DFT results

r2SCAN run on Ca2In (space group Pnma) finished: imaginary part of the interband dielectric function at 0.5 eV = 43, imaginary part of the interband dielectric function at 0.75 eV = 34, imaginary part of the interband dielectric function at 1 eV = 27, imaginary part of the interband dielectric function at 1.25 eV = 24, imaginary part of the interband dielectric function at 1.5 eV = 25, imaginary part of the interband dielectric function at 2 eV = 14
r2SCAN+rVV10 run on C2H10Ga2Ge4N2O12 (space group P-1) finished: E_f = -1.2 eV per atom
HSE06 run on GePt2Sr2 (space group Fdd2) finished: calculated band-gap energy = 0.0 eV
r2SCAN+U run on FeLi6O6 (space group R-3) finished: spontaneous magnetization = 0.41 T, degree of spin polarisation at the Fermi energy = -100 %
r2SCAN shifted to the HSE06 gap run on B2N4Sr3 (space group Pm-3m) finished: RI (long-wavelength limit) = 1.97, electronic part of the relative permittivity (ε_el) = 3.89, refractive index at a wavelength of 589 nm = 2.03, Abbe number = 23, direct absorption onset at α = 1 μm⁻¹ = 4.44 eV, calculated blueshift of the absorption onset from the bandgap = 1.41 eV
r2SCAN run on Mg2SnSr (space group P4/nmm) finished: lightness (L*) = 80, a* value = -4, CIELAB b* = 1, CIELAB chroma = 4
r2SCAN+U run on KNp2O7Rb2 (space group P-1) finished: convex hull distance ΔE_hull = 31 meV/atom, density = 6.30 g/cm^3
HSE06 run on Br4Cs2Fe (space group P-1) finished: calculated band-gap energy = 3.6 eV
r2SCAN run on HfNi2Sn2Ti (space group Pm) finished: V/N = 18 Å³ per atom
r2SCAN run on AuCuPd (space group Cmcm) finished: density of states at the Fermi energy = 0.29 per eV per atom
r2SCAN run on CaNi2Sb (space group R-3m) finished: bare Drude plasma energy = 4.63 eV, minimum Drude plasma frequency over polarization directions = 1.88 eV, lowest-energy plasmon = 13.10 eV, solar absorptivity of the opaque material = 46 %, visible light transmittance of a 10 nm film = 41 %, width of the hyperbolic frequency range = 0.50 eV
r2SCAN+rVV10 run on Ir3La8STe4 (space group R-3m), 193Ir Mössbauer resonance finished: δ_IS (Ir, rel. to Ir metal) = 3.62 mm/s
r2SCAN+rVV10 run on CeHgRbSe3 (space group Cmcm) finished: m_e* = 0.29 m_e
r2SCAN run on TiAl3-type Ni3Ta finished: worst-axis ρ_0λ = 14.7 ×10⁻¹⁶ Ω m²
r2SCAN run on Ba4O6Rh (space group R-3c) finished: largest on-site spin moment (sphere-integrated) = 0.51 μ_B, energy by which the best altermagnetic configuration is favored over the best non-altermagnetic one = -2.6 meV per magnetic atom
r2SCAN+rVV10 run on Br4F2OsRb2 (space group C2/m) finished: splitting between the top valence band and the next same-spin band = 0.45 eV
r2SCAN run on Ti5Ge (space group P-62m) finished: K_0 = 123 GPa
r2SCAN run on Al2O6W (space group P42/mnm) finished: 3p orbital population per Al atom (occupied states) = 0.6, aluminum 3p band centre (filled states only, valence band top at zero) = -4.72 eV, 5d orbital population per W atom (occupied states) = 3.0, tungsten 5d band centre (filled states only, valence band top at zero) = -5.11 eV, 2p orbital population per O atom (occupied states) = 5.0, oxygen 2p band centre (filled states only, valence band top at zero) = -3.27 eV
r2SCAN+U run on O6TiWZn2 (space group R3) finished: K/G = 7.25, longitudinal sound velocity v_L = 5.98 km s⁻¹, transverse sound velocity = 2.04 km s⁻¹, average sound velocity = 2.32 km s⁻¹, Debye temperature (Θ_D) = 314 K, minimum lattice thermal conductivity κ_min = 1.2 W/m-K
r2SCAN run on As2O9Rb2W (space group P-1) finished: nearest-neighbour As–O distance = 1.63 Å, nearest-neighbour W–O distance = 1.73 Å, nearest-neighbour Rb–O distance = 2.79 Å
r2SCAN run on Ga3Rh2Sr (space group Cmcm) finished: average QTAIM atomic volume of Sr = 19.4 Å³, average QTAIM atomic volume of Rh = 20.6 Å³, average QTAIM atomic volume of Ga = 17.1 Å³
r2SCAN run on BaCaGaGeN (space group P21/m) finished: 5p orbital population per Ba atom (occupied states) = 5.9, occupied Ba 5p band centre relative to E_F = -13.51 eV, 4s orbital population per Ga atom (occupied states) = 1.1, occupied Ga 4s band centre relative to E_F = -7.16 eV, 4p orbital population per Ga atom (occupied states) = 1.8, occupied Ga 4p band centre relative to E_F = -3.63 eV
r2SCAN+rVV10 run on Cs2Pd3Se6U (space group Fmmm) finished: uranium 5f band centre (filled states only, valence band top at zero) = -0.79 eV, 4p orbital population per Se atom (occupied states) = 4.5, selenium 4p band centre (filled states only, valence band top at zero) = -2.91 eV
r2SCAN+U run on Al3Fe2O12Y3 garnet finished: splitting between the top valence band and the next same-spin band = 0.00 eV